Relaxed structures from a DFT study of Au on Ga's site at the As core of the perfect 60° dislocation in GaAs (F-43m)

They can include metastable forms and reference structures, such as a clean host or a free molecule. Learned potentials proposed many of the starting structures, and made any amorphous part.

The defect in the dipole's cell (As288AuGa287), relaxed in r2SCAN:
576
Lattice="18.9511 -19.7375 -0.8986 22.6495 19.7375 0.508 0 0 16.0337" pbc="T T T"
As 24.81 -0.42 -0.205
As 23.005 -3.692 0.031
Ga 18.329 -2.869 0.02
Ga 25.312 -2.855 0.032
As 16.093 -3.744 0.107
As 20.673 -16.865 0.189
Ga 23.062 -16.044 0.164
As 23.204 -13.563 0.23
Ga 20.93 -9.444 0.226
As 20.87 -6.982 0.172
As 27.955 -6.893 0.225
Ga 16.263 -6.189 0.227
Ga 23.174 -6.154 0.155
As 30.335 -3.417 0.201
Ga 16.138 -16.046 0.254
As 16.289 -13.593 0.312
Ga 18.59 -12.742 0.258
Ga 25.552 -12.723 0.269
As 18.628 -10.282 0.264
As 25.603 -10.237 0.251
Ga 27.95 -9.408 0.293
Ga 30.299 -5.971 0.286
Ga 14.073 -9.496 0.37
As 14.014 -7.074 0.373
Ga 11.655 -3.077 0.429
As 11.785 -10.292 0.482
Ga 32.88 -2.732 0.496
As 11.158 -0.731 0.512
Ga 9.471 -6.388 0.599
As 40.456 -0.441 0.64
As 7.159 -7.06 0.703
As 9.464 -4.011 0.699
As 33.509 -0.316 0.732
Ga 35.923 0.439 0.685
Ga 5.181 -2.852 0.842
As 36.474 2.859 0.824
Ga 34.448 7.037 0.941
As 5.717 -0.433 1.034
Ga 1.243 0.431 0.996
Ga 32.143 3.965 0.998
As 32.135 6.353 1.047
Ga 8.14 0.328 1.077
As 8.825 2.754 1.141
As 29.905 3.108 1.136
Ga 29.812 10.273 1.149
Ga 27.562 7.072 1.234
As 27.521 9.49 1.247
Ga 11.335 3.47 1.294
As 11.313 6.026 1.274
Ga 13.647 6.942 1.345
As 13.657 9.463 1.29
Ga 22.976 10.285 1.347
Ga 25.336 13.592 1.323
Ga 25.44 3.747 1.419
As 18.404 6.163 1.424
As 25.311 6.19 1.354
Ga 20.71 6.99 1.412
As 20.671 9.45 1.379
Ga 16.003 10.284 1.357
As 23.032 12.74 1.371
As 16.066 12.77 1.358
Ga 18.429 13.562 1.393
As 18.63 16.024 1.449
As 25.511 16.042 1.397
Ga 21.009 16.864 1.444
As 16.244 2.846 1.496
As 23.203 2.868 1.519
Ga 18.545 3.698 1.515
As 14.439 -0.53 1.637
Ga 16.665 0.398 1.725
As 21.345 -0.427 1.788
As 28.266 -0.347 1.79
Ga 23.605 0.431 1.758
As 19.512 -3.707 2.045
Ga 21.785 -2.867 2.007
As 26.596 -3.639 2.081
Ga 14.929 -2.922 2.099
Ga 28.944 -2.758 2.134
Ga 30.268 0.906 2.071
As 17.218 -16.889 2.244
Ga 19.557 -16.028 2.2
Ga 22.048 -12.735 2.23
As 22.094 -10.263 2.231
Ga 24.416 -9.427 2.239
As 17.418 -7.008 2.231
As 24.38 -6.953 2.178
Ga 19.695 -6.164 2.169
Ga 26.709 -6.117 2.203
As 19.719 -13.566 2.254
Ga 15.193 -12.75 2.328
As 29.115 -10.303 2.313
Ga 17.487 -9.459 2.272
As 31.474 -6.874 2.319
As 15.211 -10.318 2.352
Ga 12.878 -6.31 2.404
As 12.769 -3.905 2.393
Ga 10.643 -9.548 2.517
Ga 33.854 -6.115 2.458
As 34.018 -3.632 2.505
As 10.617 -7.152 2.568
Ga 36.46 -2.862 2.561
Ga 6.077 -6.208 2.73
Ga 8.473 -3.095 2.745
As 36.986 -0.435 2.674
Ga 39.376 0.414 2.654
As 6.168 -3.776 2.823
Ga 32.574 0.727 2.778
Ga 35.473 3.776 2.845
As 35.55 6.195 2.918
As 2.268 -0.417 3.023
Ga 4.641 0.441 3.025
As 33.178 3.08 2.969
As 9.094 -0.733 3.108
As 5.21 2.868 3.094
Ga 7.653 3.63 3.129
Ga 30.999 7.103 3.076
As 30.965 9.503 3.127
Ga 28.761 3.899 3.16
As 7.757 6.127 3.173
As 28.719 6.304 3.219
As 12.65 2.706 3.348
Ga 10.133 6.902 3.255
As 24.112 9.457 3.343
Ga 12.484 10.331 3.273
Ga 26.395 10.305 3.267
As 26.428 12.74 3.31
As 26.594 2.917 3.427
As 14.87 6.129 3.375
As 21.878 6.164 3.421
Ga 17.199 6.971 3.413
Ga 24.158 7.009 3.363
As 17.175 9.449 3.37
Ga 19.506 10.267 3.382
As 19.57 12.731 3.395
Ga 21.9 13.564 3.383
As 22.096 16.021 3.444
Ga 24.43 16.888 3.41
Ga 13.127 0.24 3.526
As 19.754 2.865 3.544
Ga 14.97 3.642 3.454
Ga 22.031 3.709 3.507
Ga 27.036 0.504 3.741
As 17.87 -0.439 3.779
As 24.813 -0.422 3.801
Ga 20.136 0.421 3.756
As 23.004 -3.691 4.041
Ga 18.333 -2.873 4.031
Ga 25.312 -2.857 4.041
As 16.098 -3.747 4.118
As 20.652 -16.858 4.206
Ga 23.028 -16.017 4.199
As 23.191 -13.549 4.242
As 25.602 -10.256 4.249
Ga 20.928 -9.45 4.234
As 20.868 -6.986 4.181
As 27.953 -6.905 4.229
Ga 16.269 -6.194 4.239
Ga 23.17 -6.152 4.163
As 30.334 -3.423 4.207
Ga 16.139 -16.046 4.263
As 16.286 -13.592 4.323
Ga 18.588 -12.744 4.266
Ga 25.551 -12.749 4.265
As 18.624 -10.284 4.273
Ga 27.949 -9.425 4.294
Ga 30.297 -5.979 4.291
Ga 14.086 -9.531 4.375
As 14.036 -7.116 4.37
Ga 11.651 -3.066 4.396
As 11.801 -10.334 4.483
Ga 32.88 -2.733 4.502
As 11.144 -0.696 4.491
Ga 9.471 -6.41 4.594
As 7.157 -7.07 4.707
As 9.473 -4.026 4.695
As 40.432 -0.439 4.659
As 33.512 -0.316 4.738
Ga 35.927 0.442 4.689
Ga 5.155 -2.866 4.843
As 36.473 2.864 4.833
Ga 34.455 7.005 4.946
Ga 8.08 0.319 5.02
Ga 1.202 0.442 5.035
Ga 32.142 3.957 5.005
As 5.671 -0.442 5.051
As 29.905 3.099 5.143
As 32.135 6.342 5.054
As 8.797 2.732 5.156
Ga 27.561 7.066 5.241
Ga 29.814 10.261 5.154
Ga 11.319 3.44 5.298
As 11.306 6 5.288
As 13.651 9.45 5.299
As 27.52 9.485 5.254
Ga 25.328 13.583 5.33
Ga 25.441 3.744 5.426
As 18.395 6.153 5.431
As 25.311 6.187 5.361
Ga 13.642 6.925 5.355
Ga 20.704 6.983 5.419
As 20.664 9.444 5.386
Ga 15.998 10.275 5.366
Ga 22.969 10.28 5.354
As 23.023 12.735 5.378
As 16.062 12.763 5.367
Ga 18.424 13.558 5.403
As 25.491 16.036 5.402
As 16.233 2.835 5.504
As 23.204 2.865 5.525
Ga 18.541 3.688 5.524
As 18.623 16.021 5.461
Ga 21 16.862 5.462
As 14.373 -0.537 5.706
Ga 16.632 0.386 5.741
As 21.352 -0.431 5.791
As 28.266 -0.351 5.798
Ga 23.61 0.428 5.763
Ga 21.786 -2.871 6.019
As 19.511 -3.711 6.057
As 26.597 -3.642 6.086
Ga 14.944 -2.928 6.114
Ga 28.945 -2.761 6.14
Ga 30.271 0.898 6.079
Ga 19.55 -16.024 6.225
As 22.093 -10.262 6.241
Ga 24.416 -9.428 6.237
As 17.419 -7.012 6.245
As 24.38 -6.955 6.179
Ga 19.696 -6.167 6.18
Ga 26.709 -6.12 6.206
As 17.213 -16.888 6.258
As 19.715 -13.563 6.266
Ga 15.192 -12.749 6.345
Ga 22.044 -12.731 6.252
As 29.114 -10.304 6.319
Ga 17.486 -9.463 6.285
As 31.473 -6.875 6.326
As 12.798 -3.957 6.327
As 15.209 -10.316 6.376
Ga 12.89 -6.362 6.383
Ga 10.65 -9.597 6.506
As 10.632 -7.21 6.538
Ga 33.853 -6.116 6.466
As 34.014 -3.633 6.513
Ga 36.454 -2.862 6.571
Ga 6.059 -6.245 6.734
Ga 8.407 -3.188 6.718
As 36.976 -0.433 6.685
Ga 39.36 0.417 6.674
As 6.109 -3.814 6.825
Ga 32.578 0.726 6.785
Ga 35.473 3.777 6.86
As 35.548 6.197 6.94
As 2.265 -0.413 7.039
As 33.178 3.08 6.979
As 8.833 -0.785 7.084
Ga 4.634 0.452 7.061
As 5.195 2.877 7.109
Ga 7.631 3.641 7.142
Ga 30.996 7.091 7.082
As 30.963 9.488 7.133
Ga 28.76 3.891 7.166
As 7.75 6.134 7.18
As 28.715 6.296 7.226
Ga 10.129 6.902 7.263
As 24.105 9.45 7.35
Ga 12.483 10.331 7.28
Ga 26.386 10.291 7.273
As 26.41 12.724 7.318
As 12.631 2.727 7.395
As 26.592 2.912 7.436
As 14.866 6.124 7.388
As 21.877 6.161 7.427
Ga 17.2 6.968 7.422
Ga 24.157 7.004 7.369
As 17.175 9.446 7.379
Ga 19.506 10.265 7.391
As 19.571 12.73 7.404
Ga 21.902 13.564 7.394
Ga 24.437 16.888 7.431
Ga 14.986 3.639 7.474
Ga 22.034 3.707 7.513
As 22.099 16.021 7.457
As 19.759 2.863 7.55
Ga 13.182 0.321 7.671
Ga 27.036 0.5 7.75
As 17.887 -0.44 7.772
As 24.814 -0.426 7.809
Ga 20.15 0.419 7.754
As 23.007 -3.697 8.049
Ga 18.331 -2.874 8.044
Ga 25.315 -2.86 8.049
As 16.092 -3.749 8.134
As 20.658 -16.86 8.221
Ga 23.041 -16.029 8.243
As 25.601 -10.235 8.249
Ga 20.93 -9.448 8.245
As 20.871 -6.985 8.191
As 27.954 -6.895 8.234
Ga 16.263 -6.198 8.25
Ga 23.175 -6.159 8.172
As 30.335 -3.419 8.214
As 11.019 -0.931 8.164
Ga 16.137 -16.046 8.277
As 16.287 -13.592 8.337
As 23.196 -13.553 8.256
Ga 18.589 -12.744 8.281
Ga 25.545 -12.719 8.271
As 18.627 -10.285 8.284
Ga 27.95 -9.41 8.298
Ga 30.298 -5.972 8.297
Ga 11.638 -3.296 8.329
Ga 14.075 -9.509 8.395
As 14.017 -7.087 8.398
As 11.787 -10.307 8.514
Ga 32.88 -2.731 8.511
Ga 9.469 -6.551 8.564
As 9.453 -4.191 8.605
As 7.137 -7.106 8.711
As 40.432 -0.439 8.669
As 33.509 -0.315 8.749
Ga 35.923 0.441 8.703
As 36.472 2.862 8.846
Ga 5.176 -2.867 8.87
Ga 32.143 3.961 9.016
Ga 34.45 7.025 8.968
As 5.643 -0.424 9.092
Ga 1.206 0.441 9.06
Ga 7.993 0.419 9.084
As 32.134 6.348 9.066
As 8.791 2.784 9.169
As 29.905 3.105 9.155
Ga 27.555 7.054 9.249
Ga 29.798 10.232 9.161
As 11.305 6.033 9.305
As 13.655 9.461 9.307
As 27.507 9.468 9.26
Ga 25.334 13.59 9.343
Ga 11.341 3.491 9.361
Ga 25.439 3.739 9.435
As 18.407 6.163 9.439
As 25.305 6.18 9.37
Ga 13.651 6.94 9.372
Ga 20.713 6.99 9.427
As 20.671 9.449 9.395
Ga 16.003 10.281 9.375
Ga 22.976 10.284 9.364
As 23.03 12.739 9.388
As 16.064 12.768 9.374
Ga 18.426 13.561 9.412
As 25.504 16.042 9.421
As 16.255 2.851 9.518
As 23.202 2.862 9.534
Ga 18.56 3.699 9.53
As 18.622 16.023 9.468
Ga 20.999 16.863 9.472
As 14.423 -0.515 9.714
Ga 16.675 0.404 9.727
As 21.353 -0.433 9.797
As 28.267 -0.349 9.807
Ga 23.611 0.427 9.771
Ga 21.788 -2.872 10.025
As 19.513 -3.711 10.065
As 26.599 -3.641 10.096
Ga 14.911 -2.937 10.115
Ga 28.946 -2.759 10.149
Ga 30.269 0.904 10.089
Ga 19.555 -16.026 10.238
As 24.384 -6.957 10.192
Ga 19.696 -6.167 10.188
Ga 26.712 -6.119 10.216
As 17.216 -16.888 10.268
As 19.721 -13.564 10.277
Ga 22.05 -12.729 10.262
As 22.096 -10.26 10.251
As 29.118 -10.271 10.324
Ga 17.487 -9.462 10.293
Ga 24.421 -9.432 10.252
As 17.418 -7.012 10.252
As 31.477 -6.859 10.333
As 9.697 -0.922 10.278
Ga 15.191 -12.745 10.355
As 15.207 -10.311 10.384
Ga 12.864 -6.299 10.413
As 12.73 -3.879 10.401
Ga 10.64 -9.543 10.547
Ga 33.859 -6.107 10.474
As 34.018 -3.626 10.522
As 10.604 -7.144 10.596
Ga 8.573 -3.168 10.608
Ga 36.459 -2.858 10.581
Ga 6.098 -6.181 10.736
As 36.979 -0.432 10.696
Ga 39.366 0.417 10.686
As 6.222 -3.745 10.828
Ga 32.575 0.727 10.796
Ga 35.471 3.779 10.87
As 2.277 -0.417 11.05
As 33.177 3.081 10.989
As 35.547 6.2 10.95
As 5.224 2.849 11.134
Ga 30.998 7.103 11.095
As 30.963 9.503 11.148
Ga 4.681 0.385 11.189
Ga 7.639 3.698 11.155
Ga 28.761 3.899 11.178
As 7.751 6.185 11.176
As 28.718 6.304 11.237
Ga 10.136 6.948 11.282
Ga 26.402 10.312 11.282
Ga 12.491 10.353 11.287
As 26.446 12.75 11.322
As 12.676 2.787 11.415
As 26.594 2.917 11.445
As 14.89 6.161 11.399
As 21.883 6.168 11.437
Ga 17.217 6.989 11.428
Ga 24.163 7.014 11.379
As 17.186 9.464 11.388
As 24.119 9.463 11.359
Ga 19.515 10.275 11.399
As 19.576 12.738 11.412
Ga 21.906 13.568 11.403
Ga 24.433 16.893 11.445
Ga 15.004 3.678 11.479
Ga 22.037 3.713 11.523
As 22.099 16.023 11.463
Ga 13.222 0.354 11.637
As 19.762 2.87 11.562
As 17.885 -0.432 11.781
As 24.814 -0.423 11.818
Ga 20.15 0.423 11.76
Ga 27.036 0.504 11.759
Ga 18.325 -2.869 12.043
As 16.087 -3.747 12.13
As 23.007 -3.695 12.058
Ga 25.315 -2.858 12.058
As 20.67 -16.864 12.228
Ga 23.057 -16.021 12.235
As 20.871 -6.984 12.2
As 27.956 -6.892 12.246
Ga 23.176 -6.157 12.181
As 30.335 -3.416 12.225
As 11.132 -0.703 12.187
Ga 16.137 -16.044 12.284
As 16.288 -13.59 12.344
As 23.202 -13.548 12.265
Ga 18.59 -12.742 12.287
Ga 25.557 -12.73 12.295
As 18.628 -10.283 12.292
As 25.607 -10.241 12.269
Ga 20.931 -9.447 12.253
Ga 27.951 -9.406 12.314
Ga 16.261 -6.195 12.254
Ga 30.3 -5.969 12.309
Ga 14.073 -9.498 12.399
As 14.011 -7.074 12.402
As 11.79 -10.305 12.524
Ga 11.625 -3.086 12.453
Ga 32.88 -2.73 12.521
Ga 9.452 -6.331 12.61
As 7.155 -7.044 12.726
As 9.416 -3.929 12.716
As 40.441 -0.437 12.681
Ga 35.922 0.442 12.711
As 33.509 -0.314 12.758
Ga 5.159 -2.791 12.853
As 36.472 2.863 12.854
As 5.977 -0.52 12.997
Ga 32.142 3.963 13.025
Ga 34.45 7.028 12.975
Ga 1.221 0.432 13.067
As 8.946 3.116 13.148
As 32.134 6.351 13.076
As 29.904 3.106 13.164
Ga 29.816 10.284 13.171
Au 9.455 0.793 13.294
Ga 11.381 3.664 13.341
As 11.379 6.164 13.31
Ga 27.564 7.077 13.258
As 13.684 9.518 13.315
As 27.525 9.497 13.271
Ga 25.338 13.583 13.344
Ga 25.442 3.749 13.443
As 18.407 6.169 13.449
As 25.314 6.193 13.379
Ga 13.696 7.021 13.379
Ga 20.713 6.993 13.437
As 20.672 9.451 13.403
Ga 16.025 10.314 13.384
Ga 22.976 10.284 13.371
As 23.033 12.736 13.394
As 16.078 12.792 13.384
Ga 18.438 13.573 13.421
As 25.521 16.02 13.409
As 16.253 2.863 13.528
As 23.206 2.869 13.544
Ga 18.556 3.706 13.542
As 18.632 16.032 13.478
Ga 21.008 16.868 13.482
As 14.453 -0.505 13.692
Ga 16.683 0.419 13.749
As 21.351 -0.427 13.806
As 28.265 -0.347 13.818
Ga 23.61 0.432 13.779
Ga 21.784 -2.868 14.031
As 19.508 -3.706 14.069
As 26.598 -3.639 14.106
Ga 14.93 -2.918 14.118
Ga 30.268 0.906 14.101
Ga 19.556 -16.026 14.234
As 24.384 -6.955 14.202
Ga 19.694 -6.163 14.194
Ga 26.711 -6.117 14.228
Ga 28.946 -2.757 14.16
As 17.217 -16.889 14.272
As 19.722 -13.563 14.282
Ga 22.051 -12.728 14.268
As 22.097 -10.259 14.26
As 29.121 -10.267 14.343
Ga 17.486 -9.459 14.299
Ga 24.422 -9.43 14.263
As 17.417 -7.009 14.257
As 31.478 -6.857 14.346
Ga 15.19 -12.741 14.359
As 15.206 -10.306 14.387
Ga 12.868 -6.285 14.42
As 12.759 -3.869 14.423
Ga 10.635 -9.514 14.536
Ga 33.859 -6.105 14.485
As 34.018 -3.625 14.532
As 10.601 -7.11 14.582
Ga 36.458 -2.859 14.589
As 36.979 -0.433 14.703
Ga 39.364 0.416 14.691
Ga 6.077 -6.191 14.762
As 6.146 -3.766 14.833
Ga 8.436 -3.031 14.809
Ga 32.575 0.727 14.805
Ga 4.798 0.365 14.937
Ga 35.471 3.78 14.877
As 2.349 -0.425 15.032
As 33.178 3.081 14.997
As 35.548 6.201 14.956
As 5.264 2.836 15.101
Ga 30.999 7.114 15.101
As 9.13 -0.719 15.201
Ga 7.687 3.688 15.162
Ga 28.761 3.904 15.185
As 7.764 6.179 15.218
As 28.719 6.311 15.245
As 30.964 9.516 15.153
Ga 10.14 6.953 15.291
Ga 26.397 10.309 15.293
Ga 12.492 10.355 15.302
As 26.431 12.742 15.337
As 12.652 2.744 15.367
As 14.884 6.148 15.402
As 21.882 6.168 15.446
Ga 17.208 6.983 15.442
Ga 24.161 7.013 15.388
As 17.185 9.46 15.396
As 24.115 9.46 15.368
Ga 19.514 10.274 15.409
As 19.58 12.738 15.42
Ga 21.911 13.57 15.408
Ga 24.462 16.894 15.428
As 26.595 2.921 15.454
Ga 14.97 3.654 15.488
Ga 22.035 3.714 15.533
As 22.119 16.024 15.468
Ga 13.101 0.256 15.563
As 19.761 2.87 15.571
As 17.892 -0.431 15.796
Ga 20.151 0.425 15.774
Ga 27.033 0.506 15.768
